DFT results

HISS predicts that Ga-on-Hf substitutional defect near the amorphous HfO2/amorphous InGa3Zn2O8 heterointerface (d = 1.5 Å from interface 2 into a-HfO2, local coordination 6 × O) (remark: one site in one model; a metastable level in HSE06; includes a wider rearrangement of the stack; the same calculation in HSE06 missed its lab check) has an ε(0/-1) − E_VBM, a-InGa3Zn2O8 of 1.78 eV.
TASK gives La-on-Al substitutional defect near the amorphous Al2O3/amorphous InGa3Zn2O8 heterointerface (d = 0.4 Å from interface 1 into a-InGa3Zn2O8, local coordination 5 × O) (remark: one site in one model; one charge is only metastable; the glass itself may hold the carrier; not converged with the cell's size) an ε(+1/0) − E_VBM, a-InGa3Zn2O8 of -0.22 eV.